DFT results

| crystal | symmetry | case | theory | remark | result |
|---|---|---|---|---|---|
| wurtzite ZnO | P63mc | Si on Zn's site next to a vacancy of O, net spin 1 μB at charge +3 and 0 μB at charge +2 | HISS | one charge is never the lowest (negative U); the pair isn't bound at some charges; such barriers missed their lab check, and real ones can be far lower | Marcus capture barrier (electron capture at charge +3) 0.04 eV; classical capture barrier from the configuration-coordinate curves (hole capture at charge +2) 0.10 eV; Marcus capture barrier (hole capture at charge +2) 0.11 eV |
| alpha-aluminium oxide | R3̄c, No. 167 | Zn(Al) center, total magnetic moment 2 μB for q = +1 and 1 μB for q = 0 | DD-r²SCAN | such barriers missed their lab check, and real ones can be far lower | Marcus capture barrier (hole capture at charge 0) 0.00 eV |
| 4H-silicon carbide | - | V(Si)-Al(Si), Si_h–Si_k site pair, M(q = -2) = 3 μ_B, M(q = -3) = 2 μ_B | HSE06 | the spin is unsure; the pair isn't bound at some charges; such barriers missed their lab check, and real ones can be far lower | Marcus capture barrier (electron capture at charge -2) 0.00 eV |
| diamond cubic Si | Fd-3m | Sb on Si's site next to interstitial Si, net spin 0 μB at charge +1 and 1 μB at charge 0, in a metastable form at charge +1 and 0 | HSE06 | such barriers missed their lab check, and real ones can be far lower | Marcus capture barrier (electron capture at charge +1) 0.10 eV |
| monoclinic hafnium dioxide | - | V(Hf)-W(Hf), total magnetic moment 0 μB for q = 0 and 1 μB for q = -1 | HSE06 | one charge is never the lowest (negative U); the carrier changes its orbital on the way; one vibration describes it poorly; the host also self-traps holes; from an extrapolated curve; such barriers missed their lab check, and real ones can be far lower | Marcus capture barrier (hole capture at charge -1) 0.18 eV |
| beta-Ga2O3 | C2/m | Pd on Ga's site, on the Ga site with 6 O neighbours at a mean 2.00 Å, net spin 0 μB at charge +1 and 1 μB at charge 0 | HISS | such barriers missed their lab check, and real ones can be far lower | Marcus capture barrier (electron capture at charge +1) 0.29 eV |
| anatase titania | - | Cr(Ti) center, total magnetic moment 2 μB for q = 0 and 3 μB for q = -1 | r2SCAN | the carrier changes its orbital on the way; the host also self-traps holes; such barriers missed their lab check, and real ones can be far lower | Marcus capture barrier (hole capture at charge -1) 0.08 eV |
| diamond (carbon) | - | S(C) center, total magnetic moment 1 μB for q = +1 and 0 μB for q = 0 | HSE06 | other motions may carry the capture; such barriers missed their lab check, and real ones can be far lower | Marcus capture barrier (electron capture at charge +1) 0.43 eV |
| alpha-quartz silicon dioxide | - | Hᵢ-Zr(Si), total magnetic moment 0 μB for q = +1 and 1 μB for q = 0 | DD-r²SCAN | one charge is never the lowest (negative U); such barriers missed their lab check, and real ones can be far lower | Marcus capture barrier (electron capture at charge +1) 0.65 eV |
| monoclinic zirconium oxide | - | Se(O) center, 4-coordinate O site, mean O–Zr bond length 2.21 Å, spin-only moments 0 μB (charge +6) and 1 μB (charge +5), charge +6 in a higher-lying local minimum | r2SCAN | it has rearranged away from the named sites; one charge is never the lowest (negative U); an unsure charge correction; other motions may carry the capture; the carrier changes its orbital on the way; one vibration describes it poorly; from an extrapolated curve; such barriers missed their lab check, and real ones can be far lower | Marcus capture barrier (electron capture at charge +6) 0.37 eV |
| HfZrO₄ (HZO) | Pc, No. 7 | Hᵢ-C(O), O site, 1 Hf + 2 Zr neighbours at a mean 2.11 Å, net moment 0 μB at charge +3 and 1 μB at charge +2, metastable form at charge +2 | DD-r²SCAN | it has rearranged away from the named sites; one charge is never the lowest (negative U); the carrier changes its orbital on the way; such barriers missed their lab check, and real ones can be far lower | Marcus capture barrier (electron capture at charge +3) 0.02 eV |
| CdTe (cadmium telluride) | - | Pb(Cd) center, total magnetic moment 0 μB for q = +2 and 1 μB for q = +1 | DD-r²SCAN | such barriers missed their lab check, and real ones can be far lower | Marcus capture barrier (electron capture at charge +2) 1.89 eV; classical capture barrier from the configuration-coordinate curves (hole capture at charge +1) 0.02 eV; Marcus capture barrier (hole capture at charge +1) 0.02 eV |
| GaAs (gallium(III) arsenide) | - | V(As)-Te(As), total magnetic moment 1 μB for q = +1 and 0 μB for q = 0 | DD-r²SCAN | one charge is never the lowest (negative U); other motions may carry the capture; one vibration describes it poorly; from an extrapolated curve; such barriers missed their lab check, and real ones can be far lower | Marcus capture barrier (electron capture at charge +1) 0.12 eV |